formula & space group & system & theory & remark & result \\
\hline
diamond cubic Si & Fd-3m & Ba on Si's site & r2SCAN with HSE06 band edges & not converged with the cell's size; unreliable, as a larger cell changes the relaxation energy greatly & mean phonon energy (electron capture at charge +1) 39 meV \\
otherwise H-covered Ge(001)-2×1, strained by −3.0% in its plane & - & reaction Cl* + H* → HCl(g) (recombinative desorption; both atoms leave one Ge atom) with both atoms from the first of two neighbouring top atoms that aren't dimerised (GeH-Cl and GeH-H), 2.41 nm² cell & rev-vdW-DF2//r2SCAN+rVV10 & not checked against measurements & reaction energy (to the separated products) 1.10 eV; reaction energy (to the adsorbed products, before desorption) 0.91 eV; desorption energy of the gaseous product 0.19 eV \\
substrate-free ZrO₂ film with a thickness of 6 cation layers, cut parallel to the (100) plane of the polar Pca21 crystal & - & polar axis ∥ c, uncapped, 1×2 cell, Zr-site Gd doping in the surface cation plane, 2 Gd and 1 O vacancy per 51 Å² & r2SCAN+rVV10 & this method missed its lab check; the doped film is only metastable; the doped film is only metastable with the dopants in the middle & segregation energy from the film's middle (negative if favorable) -0.524 eV per Gd \\
gaseous GeCl2Br & - & name: bromodichlorogermyl radical & B2GP-PLYP-D3(BJ)//ωB97X-D3(BJ) & not checked against measurements & vertical ionization energy 9.37 eV; adiabatic ionization energy 8.32 eV; vertical electron affinity 2.90 eV; adiabatic electron affinity 3.80 eV; anion vertical detachment energy 4.40 eV \\
the aqueous oxidation of the Ge-Si bond of Ge(SiH3)(OH)2-SiH3 (a cluster model of SiGe) by H2O2 with HF & - & 3 further explicit waters, etchant at 1 mol/L, its parts already together, multistep oxidation & ωB97M-V/SMD//B3LYP-D4 & this method missed its lab check; ωB97M-V's barriers for Ge and SiGe are far above those from measured etch rates & gas-phase electronic part of the Gibbs energy barrier at 25 °C -26.3 kJ/mol; continuum solvation part of the Gibbs energy barrier at 25 °C 28.8 kJ/mol; zero-point part of the Gibbs energy barrier at 25 °C 5.0 kJ/mol; thermal enthalpy part of the Gibbs energy barrier at 25 °C -0.5 kJ/mol; entropic (-TΔS) part of the Gibbs energy barrier at 25 °C 53.5 kJ/mol \\
ZnO (P63mc) with Nb on 6.25% of the Zn sites (2.6×10²¹ cm⁻³) & - & periodic array of neutral dopants, at the undoped r2SCAN lattice, no spin-orbit coupling & LAK on r2SCAN geometries & the same calculation in HSE06 missed its lab check & theoretical change in the band gap on doping (between the host-like band edges) 0.007 eV \\
Ni₂Al₃ & P3̄m1 & substitutional cobalt impurity at the aluminum site, crystallographic position 2d, occupied by Al in the ideal crystal & PBEsol & - & local magnetic moment of the Co defect atom along the cell's 1.40 μB \\
gas-phase reaction AlH(CH3)Cl → AlHCl + CH3 & - & - & ωB97M-V//PBE0-D3(BJ) & not checked against measurements & reaction enthalpy at 298 K 355.6 kJ/mol \\